Computed values

CdInAsS(11-20) in R3m, d_slab = 10.6 Å by LDA -> computed bandgap energy 0.90 eV
ordered BaSe0.5S1.5 in P1 by TASK -> directionally averaged hole effective mass (harmonic mean) 1.241 m_0
M'-GdTaO4 by rMS-RPBEl -> computed maximum gap around the Fermi energy 4.103 eV, computed occupied-unoccupied gap 4.103 eV
MnCo2Sn in Fm-3m, rhodium substituting for cobalt, 1 in every 16 substituted by optPBE-vdW -> DOS near EF (about ±0.4 eV) 0.418 states/eV per atom, total spin magnetic moment of the cell 40.1 Bohr magnetons, highest spin moment of any atom 3.166 Bohr magnetons
BaZn2Ga6 in P4/mmm, lithium substituting for gallium (10-fold site), 1 in every 24 substituted by r2SCAN+SOC -> DOS near EF (about ±0.4 eV) 0.308 states/eV per atom
kagome metal KV3Sb5, indium substituting for antimony (3-fold site), 1 in every 15 substituted by PET-OMAD-S (machine-learned potential) -> substitutional energy 0.48 eV
Y2HfIr3 in P4/mmm, silver substituting for iridium (12-fold site), 1 in every 27 substituted by PBEsol (remark: doubtful) -> DOS near EF (about ±0.4 eV) 0.487 states/eV per atom
BaSrSn4O6 in Amm2 by MACE-MPA-0 (machine-learned potential) -> volume 20.6 A^3/atom